Simulation summary

## Li3NbS4 (P-43m), +2.25% biaxial strain in the (001) plane
PBEsol results
remark: doubtful
hole mass (harmonic mean over directions): 2.048 m_e

## ordered W<sub>0.5</sub>Mo<sub>0.5</sub>Se<sub>0.25</sub>Te<sub>1.75</sub> (No. 6)
GLLB-SC results
remark: doubtful
electron effective mass: 0.56 electron masses

## Bi<sub>2</sub>Sb<sub>4</sub>SeTe<sub>8</sub> (No. 8)
LDA results
remark: doubtful: the gap is so narrow that the bands may be inverted
hole mass (harmonic mean over directions): 0.142 m_e

## PbFCl-type ZrOS, [110] axis strained by -3%, remaining dimensions unchanged
PBE0 results
calculated band gap: 2.07 eV

## β-Sn<sub>3</sub>N<sub>4</sub> (No. 176)
mBJ results
electron effective mass: 0.15 electron masses

## CsMo<sub>2</sub>O<sub>6</sub> (No. 227)
PBE results
formation energy: -1.99 eV per atom

## Hg<sub>2</sub>PBr (No. 160)
PBE+D3(BJ) results
volume: 29.8 Å³ per atom

## Hf<sub>4</sub>CSb<sub>4</sub> (No. 139)
PBEsol results
density: 7.687 g/cm³
mean distance to the nearest neighbour: 2.614 Å
lattice constant a: 4.502 Å
lattice constant c: 25.86 Å
mean distance from the Sb site to its first shell of neighbours: 2.981 Å